First-principles data

## *BH<sub>2</sub>F → *BHF + *H over Ru(0001)
harmonic transition-state theory on r2SCAN+rVV10//rev-vdW-DF2 results
remark: the same calculation in rev-vdW-DF2 missed its lab check on barriers; a bond is so stretched that an adsorbate may be little more than its pieces; a reactant or product has no intact minimum
200 °C forward rate constant, log10(k/s⁻¹): 12.3
300 °C forward rate constant, log10(k/s⁻¹): 12.4
400 °C forward rate constant, log10(k/s⁻¹): 12.5

## gas-phase dissociative ionization e⁻ + InMe(hfac) → In(hfac) + CH3⁺ + 2 e⁻, hfac: hexafluoroacetylacetonato
PBE0-D3(BJ)//ωB97X-D3(BJ) results
remark: not checked against measurements
thermodynamic threshold energy at 0 K: 10.67 eV

## clean Ge(001)-2×1, reaction GaCl3(g) → GaCl2* + Cl* (dissociative adsorption; the two halves go to opposite ends of two neighbouring dimers) at whichever two nearby dimer atoms give the lowest path (bare Ge and bare Ge), 2.56 nm² cell
r2SCAN+rVV10 results
remark: not checked against measurements
adsorption energy of the reactant before it reacts (negative values mean binding): -2.26 eV
reaction energy relative to the separated reactants, product at the best site found: -1.81 eV

## CoCp(CO)2 adsorbed on fluorinated monoclinic HfO2(-111), with 18.3 F per nm², coverage 0.76 per nm², intact
HSE06-D3//r2SCAN+rVV10 results
remark: not checked against measurements; the surface is metastable, as it has a lower form; a bond of the surface opens
E<sub>ads</sub> (negative for stable adsorption): -0.96 eV

## β-Ga2O3 (C2/m), As on O's site, on the O site with 4 Ga neighbours at a mean 2.01 Å, net spin 0 μB at charge +5 and 1 μB at charge +4
r2SCAN + one-dimensional multiphonon theory with HSE06 coupling results
remark: it has rearranged away from the named sites; the same atoms are lower as another defect; one charge is never the lowest (negative U); an unsure charge correction; from an extrapolated curve; near or past the s-wave limit, so it only shows fast capture; such values missed their lab check badly, and real capture can be far faster
direct nonradiative multiphonon electron capture cross section at room temperature, initial charge state +5: 4.5e-13 cm²

## H<sub>2</sub>S on clean Ag(111), coverage 0.87 per nm², intact
r2SCAN+rVV10 results
net Bader charge of the adsorbate: 0.09 e
work function shift upon adsorption: -0.40 eV

## amorphous InGaZnO4, Zn atom (bonded to 4 O; 2.98 Å from the defect) at an O vacancy (charge +2; the missing O was bonded to 2 In and 2 Ga; nearest metals Ga at 2.2 Å, In at 2.3 Å, Ga at 2.3 Å, In at 2.7 Å and Zn at 3.0 Å)
LAK on r2SCAN geometries results
remark: such values missed their lab check; a learned potential made the glass; includes a lasting rearrangement of the glass
⁶⁷Zn NMR quadrupolar coupling parameter C_Q: 35.0 MHz

## single Rh adatom on 0.25 ML C/Rh(111)
RPBE results
remark: not checked against measurements; the added element's arrangement is assumed
adatom migration barrier for hopping in the most favourable direction: 1.343 eV

## gas-phase reaction Zn(Me-amd)2 + H2O → Zn(OH)(Me-amd) + HMe-amd, Me-amd: N,N'-dimethylacetamidinato
ωB97M-V//PBE0-D3(BJ) results
remark: not checked against measurements
ΔH(298 K) of reaction: 35.3 kJ/mol
Gibbs free energy of reaction at 298 K and 1 bar: 25 kJ/mol
Gibbs free energy of reaction at 500 K and 1 bar: 16 kJ/mol
Gibbs free energy of reaction at 700 K and 1 bar: 6 kJ/mol

## methylated amorphous SiO2 (a model of SiOCH), with 2.8 Si-CH3 and 1.4 OH per nm², reaction O-[C3H9Si]* + TiBr4 → O-TiBr3* + [C3H9Si]Br at a full inhibitor layer of (dimethylamino)trimethylsilane (bound by SiMe3(NMe2) + H* → SiC3H9* + C2H7N; 0.7 per nm²), 1.45 nm² cell, gas at 10 Pa
transition-state theory on HSE06-D3(BJ)//r2SCAN+rVV10 results
remark: not checked against measurements; one patch of a glass that a learned potential made; the slab may have a lower form; with estimated vibrations
log10 of the first-order rate constant for reaction of the adsorbed species, in s⁻¹, at 400 °C: -1.1

## fluorite-type NiSi<sub>2</sub>, Ge<sub>Si</sub> defect
PBEsol results
remark: not checked against measurements
change in defect formation energy at -1.5% volumetric strain under hydrostatic deformation: 50 meV
change in defect formation energy at +1.5% volumetric strain under hydrostatic deformation: -49 meV
strain-induced change in formation energy, (001) biaxial strain of -2%: 40 meV
strain-induced change in formation energy, (001) biaxial strain of +2%: -31 meV
strain-induced shift in formation energy, uniaxial stress along [100], ε = -1%: 6 meV
strain-induced shift in formation energy, uniaxial stress along [100], ε = +1%: -5 meV

## formation of MoON* and H* from Mo(OH)N* on the Mo/N-terminated β-Mo<sub>2</sub>N(001) slab
harmonic transition-state theory on RPBE//rev-vdW-DF2 results
200 °C forward rate constant, log10(k/s⁻¹): -0.3
300 °C forward rate constant, log10(k/s⁻¹): 2.0
400 °C forward rate constant, log10(k/s⁻¹): 3.7
lg(k<sub>rev</sub>/s⁻¹) at 300 °C, site-normalised, unit coverages: 0.8